Simulation summary

r²SCAN predicts that an O vacancy holding one H in amorphous In-Ga oxide (In:Ga = 2:1) (charge +1, with H bonded to Ga at 1.83 Å, In at 1.84 Å, and 2.66 Å from the nearest O) (remark: a learned potential made the glass; this method's wavenumbers just missed their lab check) has a highest harmonic wavenumber of H of 1496 cm^-1 and a H Bader charge of -0.45 e.